Simulation summary

collision-limit rate theory on PBE0-D3(BJ)//ωB97X-D3(BJ) run on the gas-phase protolysis Cu(acac)2 + CH3OH → Cu(CH3O)(acac) + Hacac, Hacac: acetylacetone (enol), acac: acetylacetonate (remark: the same calculation in ωB97M-V missed its lab check on rates; no saddle was found, and the real rate may be far lower) finished: log10 of an upper bound on the rate constant in cm³ molecule⁻¹ s⁻¹ (100 °C, high-pressure limit) = -20.9, log10 of an upper bound on the rate constant in cm³ molecule⁻¹ s⁻¹ (200 °C, high-pressure limit) = -18.0, log10 of an upper bound on the rate constant in cm³ molecule⁻¹ s⁻¹ (300 °C, high-pressure limit) = -16.1, log10 of an upper bound on the rate constant in cm³ molecule⁻¹ s⁻¹ (400 °C, high-pressure limit) = -14.7
collision-limit rate theory on CCSD(T)//ωB97X-D3(BJ) run on the gas-phase ligand exchange TaF5 + BH3 → TaHF4 + BH2F (remark: not checked against measurements; no saddle was found, and the real rate may be far lower) finished: log10 of an upper bound on the rate constant in cm³ molecule⁻¹ s⁻¹ (100 °C, high-pressure limit) = -11.5, log10 of an upper bound on the rate constant in cm³ molecule⁻¹ s⁻¹ (200 °C, high-pressure limit) = -10.8, log10 of an upper bound on the rate constant in cm³ molecule⁻¹ s⁻¹ (300 °C, high-pressure limit) = -10.3, log10 of an upper bound on the rate constant in cm³ molecule⁻¹ s⁻¹ (400 °C, high-pressure limit) = -10.0
collision-limit rate theory on ωB97M-V//ωB97X-D3(BJ) run on gas-phase reaction HfF₄ + CH₃OH → Hf(CH₃O)F₃ + HF (remark: this method missed its lab check on rates; no saddle was found, and the real rate may be far lower) finished: log10 of an upper bound on the rate constant in cm³ molecule⁻¹ s⁻¹ (100 °C, high-pressure limit) = -13.8, log10 of an upper bound on the rate constant in cm³ molecule⁻¹ s⁻¹ (200 °C, high-pressure limit) = -12.9, log10 of an upper bound on the rate constant in cm³ molecule⁻¹ s⁻¹ (300 °C, high-pressure limit) = -12.3, log10 of an upper bound on the rate constant in cm³ molecule⁻¹ s⁻¹ (400 °C, high-pressure limit) = -11.9
collision-limit rate theory on ωB97M-V//ωB97X-D3(BJ) run on ligand redistribution Ta(CH₃)₃Cl₂(g) + AlH₃(g) → TaH(CH₃)₃Cl(g) + AlH₂Cl(g) (remark: not checked against measurements; no saddle was found, and the real rate may be far lower) finished: log10 of an upper bound on the rate constant in cm³ molecule⁻¹ s⁻¹ (100 °C, high-pressure limit) = -10.6, log10 of an upper bound on the rate constant in cm³ molecule⁻¹ s⁻¹ (200 °C, high-pressure limit) = -10.0, log10 of an upper bound on the rate constant in cm³ molecule⁻¹ s⁻¹ (300 °C, high-pressure limit) = -9.7, log10 of an upper bound on the rate constant in cm³ molecule⁻¹ s⁻¹ (400 °C, high-pressure limit) = -9.5